DFT results

- fcc Rh(111) / ~20 Å melt-quenched TaN / fcc Rh(111) junction, lowest-energy one of 3 small samples, layers from the bottom up, close-packed rows in parallel, electrodes twinned: DFT-r2SCAN (remark: a learned potential made the glass) lower rhodium net Bader charge per unit area -5.6 e/nm², Bader charge per area on the TaN (positive = electron deficit) 11.2 e/nm², net charge per unit area of the top Rh from Bader analysis -5.6 e/nm²
- the fcc Rh(111) / 4 atomic planes of CsCl-type RuAl(110) / fcc Rh(111) junction, listed from the bottom up, matched at 10:5:10 surface cells, strained by up to 3.2%, close-packed rows parallel, the two leads aligned: DFT-r2SCAN (remark: an idealized interface) lower rhodium net Bader charge per unit area -4.7 e/nm², Bader charge per area on the RuAl (positive = electron deficit) 9.4 e/nm², net charge per unit area of the top Rh from Bader analysis -4.7 e/nm²
- 7 atomic planes of N-terminated cubic (rock-salt) TiN(111) sandwiched between two fcc Rh(111) electrodes, stacking sequence from the bottom, 9:7:9 surface-cell match, coherency strain at most 1.2%, relative azimuthal rotation of close-packed rows between neighbours 19° then 19°, twin relationship between the leads: DFT-r2SCAN (remark: an idealized interface) lower rhodium net Bader charge per unit area 3.1 e/nm², Bader charge per area on the TiN (positive = electron deficit) -6.1 e/nm², net charge per unit area of the top Rh from Bader analysis 3.1 e/nm²
- fcc Rh(111)–fcc Rh(111) contact with a bcc Ta(110) interlayer 4 monolayers thick, films in order from the bottom, supercell of 11/9/11 surface cells, strained ≤ 0.4% to match, close-packed rows of each film at 5° then 5° to those of the film below, no misorientation between the two leads: DFT-r2SCAN (remark: an idealized interface) lower rhodium net Bader charge per unit area -6.3 e/nm², Bader net charge per nm² of interface, Ta 12.7 e/nm², net charge per unit area of the top Rh from Bader analysis -6.3 e/nm²